First-principles data

When RhCl3 + SiH2 → Rh(SiH2Cl)Cl2 (insertion, gas phase) is calculated with ωB97X-D3(BJ) (remark: a ground state's spin is unsure), the distance between the Rh and Cl atoms of the reacting bond in the first reactant is 2.16 Å, the MBO(Rh–Cl) for the reacting bond in the first reactant is 1.09 and the net charge on the Rh atom in reactant 1 by Hirshfeld partitioning is 0.47 e.